First-principles data

formula & case & method & remark & result \\
\hline
the reaction chain-C6* → CCCC* + C2* on Mo(110) & chain-C6: a chain of bare carbon atoms & harmonic transition-state theory on r2SCAN+rVV10//rev-vdW-DF2 & the same calculation in rev-vdW-DF2 missed its lab check on barriers & log10 of the rate constant of the forward reaction in s⁻¹ at 200 °C 6.5; log10 of the rate constant of the forward reaction in s⁻¹ at 300 °C 7.7; log10 of the rate constant of the forward reaction in s⁻¹ at 400 °C 8.6; log10 of the site-normalized backward rate constant in s⁻¹ at unit coverages, 300 °C -0.9 \\
reaction H2* → 2 H* on Ru(0001) precovered with 1.9 PhEt per nm² & 1.59 nm² cell, PhEt: ethylbenzene & harmonic transition-state theory on rev-vdW-DF2 & this method missed its lab check on clean surfaces' barriers; an adsorbed state may be short-lived & log10 of the rate constant of the forward reaction in s⁻¹ at 200 °C 12.4; log10 of the rate constant of the forward reaction in s⁻¹ at 300 °C 12.5; log10 of the rate constant of the forward reaction in s⁻¹ at 400 °C 12.5 \\
loss of one Cl atom from adsorbed SiH$_{2}$Cl to the surface, forming SiH$_{2}$* and Cl*, on Si-terminated MoSi$_{2}$(112) in the tetragonal phase & - & harmonic transition-state theory on optB88-vdW//rev-vdW-DF2 & the same calculation in rev-vdW-DF2 missed its lab check on barriers; the saddle is mainly another motion than the bond's breaking & log10 of the rate constant of the forward reaction in s⁻¹ at 200 °C 4.1; log10 of the rate constant of the forward reaction in s⁻¹ at 300 °C 5.5; log10 of the rate constant of the forward reaction in s⁻¹ at 400 °C 6.5; log10 of the site-normalized backward rate constant in s⁻¹ at unit coverages, 300 °C 2.3 \\
the reaction SiClN(CH3)2* → SiN(CH3)2* + Cl* on Si-terminated IrSi(011) (axes b < a < c) & - & harmonic transition-state theory on optB88-vdW//rev-vdW-DF2 & the same calculation in rev-vdW-DF2 missed its lab check on barriers & log10 of the rate constant of the forward reaction in s⁻¹ at 200 °C 5.0; log10 of the rate constant of the forward reaction in s⁻¹ at 300 °C 6.3; log10 of the rate constant of the forward reaction in s⁻¹ at 400 °C 7.3; log10 of the site-normalized backward rate constant in s⁻¹ at unit coverages, 300 °C 8.9 \\
CH$_{3}$CHO(a) → CH$_{3}$CO(a) + H(a) on CoSi$_{2}$(110)-Co/Si & - & harmonic transition-state theory on RPBE//rev-vdW-DF2 & - & log10 of the rate constant of the forward reaction in s⁻¹ at 200 °C 5.8; log10 of the rate constant of the forward reaction in s⁻¹ at 300 °C 7.1; log10 of the rate constant of the forward reaction in s⁻¹ at 400 °C 8.0; log10 of the site-normalized backward rate constant in s⁻¹ at unit coverages, 300 °C 9.4; common logarithm of the reaction probability per molecule striking the surface from the gas at 300 °C -3.4 \\
*SiBr$_{3}$Cl → *SiBr$_{2}$Cl + *Br on C54-TiSi$_{2}$(111) (Si-terminated) & - & harmonic transition-state theory on optB88-vdW//rev-vdW-DF2 & the same calculation in rev-vdW-DF2 missed its lab check on barriers & log10 of the rate constant of the forward reaction in s⁻¹ at 200 °C 8.4; log10 of the rate constant of the forward reaction in s⁻¹ at 300 °C 9.2; log10 of the rate constant of the forward reaction in s⁻¹ at 400 °C 9.7; log10 of the site-normalized backward rate constant in s⁻¹ at unit coverages, 300 °C 0.6; common logarithm of the reaction probability per molecule striking the surface from the gas at 300 °C -3.0 \\
AlH$_{2}$I* → AlH$_{2}$* + I* on the Al-terminated Al$_{3}$Ta(110) surface & - & harmonic transition-state theory on optB88-vdW//rev-vdW-DF2 & the same calculation in rev-vdW-DF2 missed its lab check on barriers & log10 of the rate constant of the forward reaction in s⁻¹ at 200 °C 7.8; log10 of the rate constant of the forward reaction in s⁻¹ at 300 °C 8.8; log10 of the rate constant of the forward reaction in s⁻¹ at 400 °C 9.4; log10 of the site-normalized backward rate constant in s⁻¹ at unit coverages, 300 °C 11.6; common logarithm of the reaction probability per molecule striking the surface from the gas at 300 °C 0.0 \\
Ta(NH$_{2}$)F$_{5}$* → Ta(NH)F$_{5}$* + H* on the N-terminated ε-TaN(10-11) surface & - & harmonic transition-state theory on r2SCAN+rVV10//rev-vdW-DF2 & the same calculation in rev-vdW-DF2 missed its lab check on barriers; a bond is so stretched that an adsorbate may be little more than its pieces; the barrier may be far too high, as the path may not begin at the reactant's lowest pose; further bonds break past the saddle & log10 of the rate constant of the forward reaction in s⁻¹ at 200 °C -3.8; log10 of the rate constant of the forward reaction in s⁻¹ at 300 °C -0.6; log10 of the rate constant of the forward reaction in s⁻¹ at 400 °C 1.6 \\